Calculated properties

low-density amorphous structure of InGaZnO4 at 5.24 grams per cubic centimetre, O atom (neighbours Ga at 1.82 Å (which has 4 O), Ga at 1.85 Å (4 O), Ga at 2.01 Å (4 O); 2.6 Å from the defect) at interstitial H (charge -1; as H on metal; nearest metals Ga at 1.6 Å, In at 2.7 Å, Ga at 2.7 Å, Ga at 2.9 Å and Zn at 2.9 Å) / HSE06 ΔSCF on r2SCAN geometries (remark: not checked against measurements; a learned potential made the glass; usually not the lowest form at this charge; without the cell's charged background, about 0.2 eV higher per unit of positive charge) / core-electron binding energy shift ΔCEBE of O 1s from the O mean in the defect-free film: 0.32 eV